First-principles data

formula & symmetry & case & functional & remark & result \\
\hline
bare tetragonal SrTiO3(001), TiO2-ended & - & ordered monolayer of the thiol C12H26S (R-SH → RS* + H*, R = dodecyl, H* on a surface anion), 4.95 molecules per nm², 3 per cell & r2SCAN+rVV10 on rev-vdW-DF2 geometries & this kind of calculation missed its lab check; such changes were mostly too negative; protons moved, so the layer isn't quite the equation's product & vacuum level shift ΔE$_{vac}$ on coating, excluding band bending -0.26 eV \\
1T-hafnium disulphide & P$\bar{3}$m1 & substitutional Pd on the Hf site, Δμ$_i$ = 0 for all elements, relative to the elemental phases & rev-vdW-DF2 with HSE06 band edges & not checked against measurements & ΔH$_f$ (E$_F$ = E$_{VBM}$ + E$_g$/2) 4.85 eV; favored charge state for the Fermi level at the gap center 0.00 e \\